Calculated properties

PET-OMat-S (machine-learned potential) gives ordered Cd₀.₅Mg₀.₅Te₀.₈₇₅Se₀.₁₂₅ (P3m1) (remark: without LO-TO splitting) a highest Γ-point phonon frequency of 258 cm^-1. MACE-MPA-0 (machine-learned potential) predicts that NaBiSe₂ (R3m) (remark: without LO-TO splitting) has a highest Γ-point phonon frequency of 213 cm^-1.